crystal	space group	method	remark	energy of mixing from LuVS4 and LuAsS4 in the I41/amd structure [meV/atom]
As1 Lu2 S8 V1	I-4m2, no. 119	PBEsol	doubtful: the cell and its end members may not have kept one structure	-0.812